Simulation summary

Zn at the Σ5 (310)[001] symmetric tilt grain boundary in bcc W, one solute atom per 0.79 nm² / r2SCAN (remark: not checked against measurements) / segregation energy to the free surface, referenced to a substitutional solute in bulk W, most favourable site on either fracture surface (negative favours segregation): -2.51 eV